First-principles data

r2SCAN ΔSCF run on amorphous Ga-Zn oxide (Ga:Zn = 5:1), O atom (neighbours Ga at 1.89 Å (which has 4 O), Ga at 1.90 Å (4 O), Ga at 2.02 Å (5 O), Ga at 2.05 Å (5 O); 3.69 Å from the defect) at an O vacancy (charge +2; the missing O was bonded to 3 Ga; nearest metals Ga at 1.8 Å, Ga at 1.9 Å, Ga at 2.6 Å, Ga at 3.2 Å and Ga at 3.3 Å) (remark: not checked against measurements; a learned potential made the glass; includes a lasting rearrangement of the glass; without the cell's charged background, about 0.2 eV higher per unit of positive charge) finished: XPS chemical shift ΔEb of the O 1s level relative to its mean in the defect-free film = 0.96 eV
PBEsol ΔSCF on HSE06 geometries run on Al2O3/GaN(0001), O atom (bonded to 3 Al at 1.72 to 1.91 Å; 4.0 Å from the defect's centre; 3.4 Å into the amorphous Al2O3 from the interface at the N face (000-1) of GaN) at interstitial H (charge -1; 5.2 Å into the amorphous Al2O3 from the interface at the Ga face (0001) of GaN) in a stack (remark: atoms' shifts narrowly missed their lab check; one small model of the interface; the glass has partly ordered; atoms move off their sites) finished: ΔEB(O 1s) relative to the same atom in the defect-free system = -1.21 eV, initial-state component of the O 1s CLS vs. the same atom in the defect-free cell = -1.25 eV, final-state term of ΔEB(O 1s) relative to the same atom in the defect-free model = 0.04 eV
HSE06 ΔSCF on r2SCAN geometries run on amorphous In-Ga-Zn oxide (In:Ga:Zn = 1:2:1), O atom (neighbours Ga at 1.95 Å (which has 4 O), Zn at 2.07 Å (3 O), Zn at 2.09 Å (5 O), In at 2.11 Å (4 O); 2.42 Å from the defect) at an O vacancy (charge 0; the missing O was bonded to 1 In, 1 Ga and 1 Zn; nearest metals Ga at 1.6 Å, Zn at 1.8 Å, In at 2.5 Å, Zn at 3.2 Å and Ga at 3.3 Å) (remark: not checked against measurements; a learned potential made the glass) finished: XPS chemical shift ΔEb of the O 1s level relative to its mean in the defect-free film = 0.14 eV
HSE06 ΔSCF on HSE06+D3(BJ) geometries run on amorphous HfO2 on single-layer WSe2, O atom (bonded to 3 Hf at 2.04 to 2.16 Å; 3.1 Å from the defect's centre; 6.1 Å into the amorphous HfO2 from the other interface) at an O vacancy (charge 0; 6.4 Å into the amorphous HfO2 from the interface) in a stack (remark: atoms' shifts narrowly missed their lab check; one small model of the interface) finished: O 1s XPS peak shift toward higher binding energy from the average position inside the amorphous HfO2 before the defect is introduced = -0.07 eV
LAK ΔSCF on r2SCAN geometries run on non-crystalline In-Ga oxide of metal composition In:Ga = 1:1, O atom (neighbours Ga at 1.89 Å (which has 5 O), Ga at 2.00 Å (5 O), In at 2.18 Å (7 O), In at 2.29 Å (6 O)), quenched sample no. 8, free of defects (remark: not checked against measurements; a learned potential made the glass) finished: XPS chemical shift ΔEb of the O 1s level relative to its mean in the defect-free film = -0.14 eV
LAK ΔSCF on r2SCAN geometries run on amorphous phase of In-Ga-Zn-O with 10:1:1 cation stoichiometry, O atom (neighbours Zn at 1.93 Å (which has 3 O), In at 2.03 Å (5 O), In at 2.11 Å (5 O); 3.52 Å from the defect) at an O vacancy holding one H (charge +1; as H on metal; the missing O was bonded to 3 In and 1 Zn; nearest metals In at 2.2 Å, In at 2.3 Å, Zn at 2.7 Å, In at 2.7 Å and Zn at 3.6 Å) (remark: not checked against measurements; a learned potential made the glass; without the cell's charged background, about 0.2 eV higher per unit of positive charge) finished: XPS chemical shift ΔEb of the O 1s level relative to its mean in the defect-free film = 0.28 eV
PBEsol ΔSCF on r2SCAN+rVV10 geometries run on bare zinc-blende ZnS(110), O atom (bonded to H and C; donating an H bond to S) of intact adsorbed acetic acid, surface coverage 0.82 nm⁻² (remark: not checked against measurements) finished: XPS chemical shift of O 1s vs. O bonded to H and C in the free AcOH molecule = -0.82 eV
r2SCAN ΔSCF run on amorphous phase of In-Ga-Zn-O with 2:1:3 cation stoichiometry, O atom (neighbours Ga at 1.89 Å (which has 4 O), Zn at 1.96 Å (4 O), Zn at 2.07 Å (4 O), In at 2.38 Å (3 O); 3.18 Å from the defect) at an O vacancy (charge 0; the missing O was bonded to 2 In and 2 Zn; nearest metals In at 1.6 Å, Zn at 1.8 Å, In at 2.3 Å, Zn at 2.5 Å and Zn at 3.4 Å) (remark: not checked against measurements; a learned potential made the glass) finished: XPS chemical shift ΔEb of the O 1s level relative to its mean in the defect-free film = 0.00 eV
LAK ΔSCF on r2SCAN geometries run on non-crystalline In-Zn oxide of metal composition In:Zn = 1:1, O atom (of a hydroxyl; neighbours Zn at 2.07 Å (which has 4 O), Zn at 2.07 Å (4 O), Zn at 2.07 Å (4 O); H at 0.987 Å; 0.99 Å from the defect) at interstitial H (charge +1; as a hydroxyl; nearest metals Zn at 2.3 Å, Zn at 2.3 Å, Zn at 2.6 Å, Zn at 2.9 Å and In at 3.0 Å) (remark: a learned potential made the glass; without the cell's charged background, about 0.2 eV higher per unit of positive charge) finished: XPS chemical shift ΔEb of the O 1s level relative to its mean in the defect-free film = 1.66 eV
HSE06 ΔSCF on r2SCAN geometries run on non-crystalline In-Ga oxide of metal composition In:Ga = 1:2, O atom (neighbours Ga at 1.80 Å (which has 4 O), Ga at 1.86 Å (5 O), In at 2.33 Å (6 O); 2.6 Å from the defect) at an O vacancy (charge 0; the missing O was bonded to 3 Ga; nearest metals Ga at 1.6 Å, Ga at 2.0 Å, Ga at 2.1 Å, In at 3.3 Å and Ga at 3.4 Å) (remark: not checked against measurements; a learned potential made the glass; includes a lasting rearrangement of the glass) finished: XPS chemical shift ΔEb of the O 1s level relative to its mean in the defect-free film = -0.33 eV
LAK ΔSCF on r2SCAN geometries run on non-crystalline In-Zn oxide of metal composition In:Zn = 2:1, O atom (neighbours In at 2.16 Å (which has 4 O), In at 2.18 Å (5 O), In at 2.21 Å (6 O), In at 2.21 Å (6 O); 2.53 Å from the defect) at an O vacancy holding one H (charge -1; as H on metal; the missing O was bonded to 3 In; nearest metals In at 1.7 Å, In at 2.3 Å, In at 2.5 Å, In at 3.0 Å and In at 3.0 Å) (remark: not checked against measurements; a learned potential made the glass; the structure isn't a minimum in HSE06; it may ionize in a larger cell; metals trap two of the electrons, and in HSE06 such forms are almost never as stable as charge +1; without the cell's charged background, about 0.2 eV higher per unit of positive charge) finished: XPS chemical shift ΔEb of the O 1s level relative to its mean in the defect-free film = 0.12 eV
HSE06 ΔSCF run on amorphous ZrO2 film on amorphous Al2O3, O atom (bonded to 3 Zr at 2.00 to 2.21 Å; 4.8 Å from the defect's centre; 2.4 Å into the amorphous ZrO2 from the interface) at interstitial H (charge -1; 4.0 Å into the amorphous ZrO2 from the interface) in a stack (remark: atoms' shifts narrowly missed their lab check; one small model of the interface; includes a wider rearrangement of the stack) finished: O 1s XPS peak shift toward higher binding energy from the average position inside the amorphous ZrO2 before the defect is introduced = 0.06 eV
r2SCAN ΔSCF run on amorphous phase of In-Ga-Zn-O with 1:3:6 cation stoichiometry, O atom (neighbours Zn at 1.89 Å (which has 4 O), Zn at 2.02 Å (4 O), Ga at 2.02 Å (5 O), Zn at 2.03 Å (4 O); 3.12 Å from the defect) at an O vacancy with one H 3.6 Å away (charge -1; as H on metal; the missing O was bonded to 4 Zn; the metals nearest to the vacant site are Zn at 1.6 Å, In at 1.6 Å, Zn at 1.9 Å, Zn at 3.3 Å and Zn at 3.5 Å) (remark: not checked against measurements; a learned potential made the glass; metals trap two of the electrons, and in HSE06 such forms are almost never as stable as charge +1; without the cell's charged background, about 0.2 eV higher per unit of positive charge) finished: XPS chemical shift ΔEb of the O 1s level relative to its mean in the defect-free film = -0.37 eV
PBEsol ΔSCF on HSE06+D3(BJ) geometries run on amorphous HfO2 on single-layer WS2, O atom (bonded to 4 Hf at 2.02 to 2.71 Å; 2.3 Å from the defect's centre; 4.8 Å into the amorphous HfO2 from the interface) at an O vacancy (charge 0; 5.2 Å into the amorphous HfO2 from the interface) in a stack (remark: atoms' shifts narrowly missed their lab check; one small model of the interface) finished: ΔEB(O 1s) relative to the same atom in the defect-free system = 0.06 eV, initial-state component of the O 1s CLS vs. the same atom in the defect-free cell = 0.16 eV, final-state term of ΔEB(O 1s) relative to the same atom in the defect-free model = -0.10 eV
r2SCAN ΔSCF on HSE06 geometries run on SiO2 on polar-face GaN, O atom (bonded to 2 Si at 1.72 to 1.80 Å and 1 Ga at 1.96 Å; 0.8 Å from the defect's centre; 1.4 Å into the amorphous SiO2 from the interface at the N face (000-1) of GaN) at an O vacancy (charge +2; 1.7 Å into the amorphous SiO2 from the interface at the N face (000-1) of GaN) in a stack (remark: atoms' shifts narrowly missed their lab check; one small model of the interface; atoms move off their sites) finished: ΔEB(O 1s) relative to the same atom in the defect-free system = 3.77 eV
HSE06 ΔSCF run on amorphous Al2O3 on amorphous InGaZn4O7, O atom (bonded to 2 Al at 1.79 to 1.81 Å and 1 Zn at 1.92 Å; bonded to the added Zn; 5.2 Å into the amorphous Al2O3 from the interface) at Zn on Al's site (charge -1; 5.2 Å into the amorphous Al2O3 from the interface) in a stack (remark: atoms' shifts narrowly missed their lab check; one small model of the interface) finished: O 1s XPS peak shift toward higher binding energy from the average position inside the amorphous Al2O3 before the defect is introduced = -0.69 eV
HSE06 ΔSCF run on HfO2/SiO2 dielectric stack on the (001) surface of Si0.75Ge0.25 constrained in plane to the Si lattice constant, O atom (bonded to 1 Si at 1.62 Å and 1 Al at 1.70 Å with an angle of 139°; bonded to the added Al; at the Si0.75Ge0.25/SiO2 interface at the channel's upper face) at a Si dangling bond (backed by one Ge, one O and one Si) with Al in place of the Si (charge 0; 0.7 Å into the Si0.75Ge0.25 from the Si0.75Ge0.25/SiO2 interface at the channel's upper face) in a stack (remark: atoms' shifts narrowly missed their lab check; one small model of the interface; the alloy is an ordered stand-in) finished: O 1s core-level shift relative to the mean binding energy inside the defect-free amorphous SiO2 on the channel's upper face = -1.67 eV
PBEsol ΔSCF on r2SCAN+rVV10 geometries run on OH-terminated α-cristobalite SiO2(101) bearing 4.9 single Si–OH groups per square nanometer, O atom (bonded to C and Zr; accepting an H bond from O; one of 4 alike) of intact adsorbed Zr(OEt)4, surface coverage 0.61 nm⁻² (remark: not checked against measurements) finished: core-level O 1s binding-energy shift (relative to O bonded to C and Zr in gaseous Zr(OEt)4) = 0.00 eV
HSE06 ΔSCF on r2SCAN geometries run on wurtzite AlN (space group P63mc), O on N's site next to Sc on Al's site, charge +1, atom: O with 3 Al at 1.91 to 1.93 Å and 1 Sc at 2.10 Å, part of the defect (remark: such values missed their lab check) finished: O 1s XPS chemical shift vs. O on the N site (q = +1) = -0.22 eV
r2SCAN ΔSCF run on monoclinic hafnium(IV) oxide, Hf-site Ca complexed with Hf-site Si, charge -2, atom: O with 1 Si at 1.62 Å, 1 Hf at 2.01 Å and 1 Ca at 2.30 Å, 1.6 Å from the defect (remark: such values missed their lab check) finished: O 1s binding energy shift with respect to the corresponding site in the pristine bulk = 0.20 eV, O 1s core-level shift with respect to the site-averaged pristine bulk value = -0.04 eV, initial-state contribution to the O 1s core-level shift relative to the same site in the perfect crystal = -0.36 eV, final-state contribution to the O 1s core-level shift relative to the same site in the perfect crystal = 0.56 eV
r2SCAN ΔSCF run on 4H-carborundum, Si-site Ga complexed with C-site O, 4H polytype, charge +1, on the Si site with 4 C at 1.89 to 1.90 Å and the C site with 4 Si at 1.88 to 1.90 Å, atom: O with 3 Si at 1.91 Å and 1 Ga at 2.30 Å, part of the defect (remark: such values missed their lab check) finished: O 1s XPS chemical shift vs. O on the C site (q = +2) = -0.55 eV, initial-state O 1s binding-energy shift with respect to the O_C defect with charge +2 = -0.76 eV, final-state relaxation contribution to the O 1s BE shift (reference: O on the C sublattice at charge +2) = 0.21 eV
r2SCAN ΔSCF run on non-crystalline Ga-Zn oxide of metal composition Ga:Zn = 1:2, O atom (neighbours Zn at 1.84 Å (which has 3 O), Zn at 1.98 Å (4 O), Zn at 2.00 Å (4 O), Zn at 2.02 Å (4 O); 3.3 Å from the defect) at an O vacancy (charge +2; the missing O was bonded to 4 Zn; nearest metals Zn at 2.4 Å, Zn at 2.5 Å, Zn at 2.7 Å, Zn at 2.8 Å and Zn at 3.2 Å) (remark: not checked against measurements; a learned potential made the glass; without the cell's charged background, about 0.2 eV higher per unit of positive charge) finished: XPS chemical shift ΔEb of the O 1s level relative to its mean in the defect-free film = 0.48 eV
HSE06 ΔSCF run on SiO2 on Si0.5Ge0.5(001) strained to Si, O atom (bonded to 2 Si at 1.64 to 1.66 Å with an angle of 161°; 2.6 Å from the defect's centre; 2.9 Å into the amorphous SiO2 from the interface) at an O vacancy (charge 0; 2.2 Å into the amorphous SiO2 from the interface) in a stack (remark: atoms' shifts narrowly missed their lab check; one small model of the interface; the alloy is an ordered stand-in) finished: ΔEB(O 1s) relative to the same atom in the defect-free system = -0.31 eV
r2SCAN ΔSCF run on hafnon (hafnium(IV) silicate), O-site N complexed with the O vacancy, charge +3, atom: O with 1 N at 1.57 Å, 1 Si at 1.72 Å and 1 Hf at 2.16 Å, 1.6 Å from the defect (remark: such values missed their lab check) finished: O 1s BE shift vs. pristine crystal = 2.95 eV, initial-state term of ΔEB(O 1s) (defective minus perfect crystal) = 3.33 eV, final-state relaxation contribution to the O 1s BE shift from the perfect-lattice value = -0.38 eV
PBEsol ΔSCF on r2SCAN+rVV10 geometries run on pristine (0001) facet of hexagonal-phase La2O3, O atom (bonded to C, and to La of the surface; accepting an H bond from O) of intact adsorbed hexafluoroacetylacetone (enol), surface coverage 0.83 nm⁻² (remark: not checked against measurements; a little less sure, as it converged slowly) finished: core-level O 1s binding-energy shift relative to O bonded to C in gaseous Hhfac = -2.95 eV
HSE06 ΔSCF on r2SCAN geometries run on amorphous phase of In-Ga-Zn-O with 2:1:2 cation stoichiometry, O atom (neighbours Zn at 1.92 Å (which has 4 O), Zn at 2.00 Å (4 O), In at 2.09 Å (5 O), Zn at 2.50 Å (4 O); 3.13 Å from the defect) at interstitial H (charge -1; as H on metal; nearest metals Zn at 1.6 Å, Ga at 2.9 Å, In at 3.0 Å, Zn at 3.0 Å and In at 3.5 Å) (remark: not checked against measurements; a learned potential made the glass; usually not the lowest form at this charge; without the cell's charged background, about 0.2 eV higher per unit of positive charge) finished: XPS chemical shift ΔEb of the O 1s level relative to its mean in the defect-free film = -0.27 eV
LAK ΔSCF on r2SCAN geometries run on amorphous In-Zn oxide (In:Zn = 1:2), O atom (neighbours Zn at 1.91 Å (which has 4 O), Zn at 1.92 Å (4 O), Zn at 1.92 Å (4 O), Zn at 2.10 Å (4 O); 2.66 Å from the defect) at an O vacancy with one H 2.9 Å away (charge -1; as H on metal; the missing O was bonded to 4 Zn; the metals nearest to the vacant site are Zn at 1.5 Å, Zn at 1.6 Å, Zn at 1.8 Å, Zn at 2.3 Å and Zn at 3.2 Å) (remark: not checked against measurements; a learned potential made the glass; it may ionize in a larger cell; metals trap two of the electrons, and in HSE06 such forms are almost never as stable as charge +1; without the cell's charged background, about 0.2 eV higher per unit of positive charge) finished: XPS chemical shift ΔEb of the O 1s level relative to its mean in the defect-free film = -0.33 eV
LAK ΔSCF on r2SCAN geometries run on non-crystalline Ga-Zn oxide of metal composition Ga:Zn = 1:1, O atom (neighbours Ga at 1.91 Å (which has 4 O), Zn at 1.96 Å (3 O), Zn at 2.07 Å (4 O), Zn at 2.14 Å (4 O); 3.06 Å from the defect) at an O vacancy with one H 2.2 Å away (charge -1; as H on metal; the missing O was bonded to 1 Ga and 3 Zn; the metals nearest to the vacant site are Ga at 1.5 Å, Zn at 1.7 Å, Zn at 1.8 Å, Zn at 2.0 Å and Ga at 3.3 Å) (remark: not checked against measurements; a learned potential made the glass; metals trap two of the electrons; without the cell's charged background, about 0.2 eV higher per unit of positive charge) finished: XPS chemical shift ΔEb of the O 1s level relative to its mean in the defect-free film = 0.35 eV
LAK ΔSCF on r2SCAN geometries run on non-crystalline In-Ga oxide of metal composition In:Ga = 1:5, O atom (of a hydroxyl; neighbours Ga at 1.91 Å (which has 5 O), Ga at 1.96 Å (5 O); H at 0.986 Å; 0.99 Å from the defect) at interstitial H (charge -1; as a hydroxyl; nearest metals Ga at 2.4 Å, Ga at 2.5 Å, Ga at 2.5 Å, Ga at 2.7 Å and Ga at 2.8 Å) (remark: a learned potential made the glass; metals trap two of the electrons, and in HSE06 such forms are almost never as stable as charge +1; without the cell's charged background, about 0.2 eV higher per unit of positive charge) finished: XPS chemical shift ΔEb of the O 1s level relative to its mean in the defect-free film = 1.37 eV
PBEsol ΔSCF on HSE06 geometries run on orthorhombic Hf0.5Zr0.5O2(100) on amorphous SiO2, O atom (bonded to 2 Zr at 2.11 to 2.24 Å and 2 Hf at 2.15 to 2.17 Å; 2.5 Å from the defect's centre; 5.2 Å into the orthorhombic Hf0.5Zr0.5O2 from the interface) at an O vacancy (charge -2; 4.5 Å into the orthorhombic Hf0.5Zr0.5O2 from the interface) in a stack (remark: atoms' shifts narrowly missed their lab check; one small model of the interface; the alloy is an ordered stand-in) finished: oxygen 1s binding-energy shift relative to the mean line inside defect-free orthorhombic Hf0.5Zr0.5O2 = 0.21 eV, initial-state part of the O 1s shift relative to the mean line inside the orthorhombic Hf0.5Zr0.5O2 without the defect = 0.27 eV, O 1s final-state shift relative to the mean line of the defect-free orthorhombic Hf0.5Zr0.5O2 interior = -0.06 eV
r2SCAN ΔSCF run on amorphous phase of In-Ga-Zn-O with 3:1:1 cation stoichiometry, O atom (of a hydroxyl; neighbours Ga at 1.90 Å (which has 4 O), In at 2.25 Å (6 O); H at 0.979 Å; 0.98 Å from the defect) at interstitial H (charge -1; as a hydroxyl; nearest metals Ga at 2.5 Å, In at 2.6 Å, In at 2.6 Å, Ga at 2.6 Å and In at 3.1 Å) (remark: a learned potential made the glass; metals trap two of the electrons, and in HSE06 such forms are almost never as stable as charge +1; without the cell's charged background, about 0.2 eV higher per unit of positive charge) finished: XPS chemical shift ΔEb of the O 1s level relative to its mean in the defect-free film = 2.25 eV
r2SCAN ΔSCF on r2SCAN+rVV10 geometries run on (001)-oriented monoclinic ZrO2 after surface hydroxylation (7.5 × 10¹⁴ OH/cm² in bridging sites), O atom (in C9H21O3Ti; bonded to C and Ti; one of 2 alike) of the adsorbed product of the step O-H* + Ti(OiPr)4 → O-Ti(OiPr)3* + iPrOH, surface coverage 0.93 nm⁻² (remark: not checked against measurements; the product may have lower forms) finished: ΔBE of O 1s with respect to O bonded to C and Ti in isolated gas-phase titanium tetraisopropoxide = -0.51 eV, initial-state part of the O 1s shift (relative to O bonded to C and Ti in gaseous Ti(OiPr)4) = 0.61 eV, final-state (screening) part of the O 1s shift (relative to O bonded to C and Ti in gaseous Ti(OiPr)4) = -1.12 eV